DFT-r2SCAN run on CuAuSi [F-43m] finished: closest Au–Si contact distance = 2.49 angstrom, closest Cu–Si contact distance = 2.49 angstrom
DFT-r2SCAN run on Pt6AgZn10 [P-31m] finished: closest Pt–Zn contact distance = 2.57 angstrom, smallest zinc–zinc separation d_min = 2.60 angstrom, closest Ag–Zn contact distance = 2.74 angstrom
r²SCAN+rVV10 run on LaAgSnSe3 [P21/m] finished: closest Ag–Se contact distance = 2.70 angstrom, closest Sn–Se contact distance = 2.80 angstrom, closest La–Se contact distance = 3.07 angstrom
DFT-r2SCAN run on Ba2 Mg12 Pt7 [P6̄] finished: closest Mg–Pt contact distance = 2.59 angstrom, closest Ba–Pt contact distance = 3.39 angstrom
DFT-r2SCAN run on BaIr4B4 [P42/n] finished: smallest boron–boron separation d_min = 1.91 angstrom, closest Ir–B contact distance = 2.14 angstrom, closest Ba–B contact distance = 2.97 angstrom
DFT-r2SCAN run on Ga3 Ge1 La2 [Fmmm] finished: smallest gallium–gallium separation d_min = 2.44 angstrom, closest Ga–Ge contact distance = 2.47 angstrom, closest La–Ge contact distance = 3.31 angstrom
r²SCAN+U run on Ce1 Np3 O8 [Cmmm] finished: closest Np–O contact distance = 2.35 angstrom, closest Ce–O contact distance = 2.36 angstrom
r²SCAN+U+rVV10 run on C₂H₆MnO₆S [Fddd] finished: closest H–O contact distance = 0.98 angstrom, closest H–C contact distance = 1.09 angstrom, closest O–S contact distance = 1.48 angstrom, closest Mn–O contact distance = 2.16 angstrom
r²SCAN+rVV10 run on Cs2 Mg1 Sb2 Sr1 [Ibam] finished: closest Mg–Sb contact distance = 2.98 angstrom, closest Sr–Sb contact distance = 3.26 angstrom, closest Cs–Sb contact distance = 3.80 angstrom
DFT-r2SCAN run on Pt3 Si1 Sr1 [C2/m] finished: closest Pt–Si contact distance = 2.31 angstrom, closest Sr–Pt contact distance = 3.06 angstrom
r²SCAN+U run on Mo9O25 [Pc] finished: closest Mo–O contact distance = 1.74 angstrom
DFT-r2SCAN run on Ti1 W3 [P4/mmm] finished: closest Ti–W contact distance = 2.74 angstrom, smallest tungsten–tungsten separation d_min = 2.74 angstrom
r²SCAN+rVV10 run on Cd1 H1 K2 Sb1 [P2₁/m] finished: closest Cd–H contact distance = 1.92 angstrom, closest Cd–Sb contact distance = 2.88 angstrom, closest K–H contact distance = 2.97 angstrom
r²SCAN+rVV10 run on Ca3SnSe4 [Cmmm] finished: closest Ca–Se contact distance = 2.94 angstrom, closest Sn–Se contact distance = 3.00 angstrom
DFT-r2SCAN run on Co1 Fe5 [P1̄] finished: closest Fe–Co contact distance = 2.45 angstrom, smallest iron–iron separation d_min = 2.45 angstrom
DFT-r2SCAN run on Ag2 In3 Y2 [C2/m] finished: closest Ag–In contact distance = 2.77 angstrom, closest Y–Ag contact distance = 3.16 angstrom
DFT-r2SCAN run on MgZn2-type YTc₂ finished: smallest technetium–technetium separation d_min = 2.61 angstrom, closest Y–Tc contact distance = 3.14 angstrom
DFT-r2SCAN run on double perovskite Ca₂ScSbO₆ finished: closest Sb–O contact distance = 1.98 angstrom, closest Sc–O contact distance = 2.09 angstrom, closest Ca–O contact distance = 2.34 angstrom
DFT-r2SCAN run on Cu2 La1 Mg4 [P4₂/mnm] finished: closest Mg–Cu contact distance = 2.67 angstrom, closest La–Cu contact distance = 3.09 angstrom
DFT-r2SCAN run on Ag1 Al4 Zn5 [C2/m] finished: smallest zinc–zinc separation d_min = 2.69 angstrom, closest Zn–Al contact distance = 2.70 angstrom, closest Ag–Al contact distance = 2.76 angstrom
DFT-r2SCAN run on Ba1 F6 Sc1 Tl1 [P312] finished: closest Sc–F contact distance = 2.03 angstrom, closest Ba–F contact distance = 2.63 angstrom, closest Tl–F contact distance = 2.70 angstrom
DFT-r2SCAN run on Ba1 Ca1 Co1 N2 [C2/m] finished: closest Co–N contact distance = 1.82 angstrom, closest Ca–N contact distance = 2.36 angstrom, closest Ba–N contact distance = 2.70 angstrom
DFT-r2SCAN run on N1 Ti4 [Pm3̄m] finished: closest Ti–N contact distance = 2.08 angstrom, smallest titanium–titanium separation d_min = 2.94 angstrom
DFT-r2SCAN run on Mn1 Mo1 Ta1 Ti1 [P4mm] finished: closest Ti–Mo contact distance = 2.71 angstrom, closest Ta–Mo contact distance = 2.73 angstrom, closest Ta–Mn contact distance = 2.75 angstrom